According to r2SCAN+rVV10, HfBr$_4$(ads) on TiN(111) with NH termination, one NH on every next nitrogen lattice site (associative (non-dissociative) adsorption at 1.08 nm⁻²) (remark: an idealized termination) has a shortest bond from adsorbate Hf to surface N of 2.26 Å, a shortest N-H···Br hydrogen bond length, from surface H to acceptor Br of 2.14 Å and a maximum change in Br–Hf bond length upon adsorption of 0.277 Å. At the ωB97X-D3(BJ) level, the transition state of the gas-phase oxidative addition Ir(acac)(CO)2 + CH4 → IrH(acac)(CH3)(CO)2 (singlet path; acac: acetylacetonate) shows a breaking C–H bond length of 1.44 Å, a breaking-bond C-H MBO of 0.46, a length of the developing iridium–carbon bond of 2.24 Å, an Ir–C Mayer bond order (forming bond) of 0.53, a length of the developing iridium–hydrogen bond of 1.63 Å and an Ir–H Mayer bond order (forming bond) of 0.56. According to r2SCAN on r2SCAN+rVV10 geometries, a Si atom (bonded to 2 H and 2 N, and to Si of the surface) of intact adsorbed SiH2(NMe2)2 on bare Si(100) in the p(2×2) buckled-dimer reconstruction (areal coverage of 0.85 per square nanometer) (remark: partly dissociated, with a bond stretched by over 18%) has a Bader atomic charge q(Si) in the electronic ground state of 1.87 e, a Q$_{Bader}$ of Si (final state, incl. core-hole charge) of 0.90 e and a core-hole-induced increase in the adsorbate's Bader electron count (overestimates CT) of 0.78. According to PBE0-D3(BJ)//ωB97X-D3(BJ), the gas-phase ion-pair formation e⁻ + MnMe(CO)2 → MnMe(CO)⁻ + CO⁺ + e⁻ (remark: not checked against measurements) has a thermochemical threshold at 0 K of 14.06 eV.